Computed values

Nb5As6 (P63/mcm)
functional: PET-OMat-S (machine-learned potential)
volume: 19.0 Å³/atom